DFT results

Crystal; Space group; Functional; Result
Zn2ZrSc; Cmcm, orthorhombic; r2SCAN; E_f -0.35 eV atom⁻¹
C20H17F5N2O2; P1, triclinic; r²SCAN+rVV10; hole effective mass along a 2.9 mₑ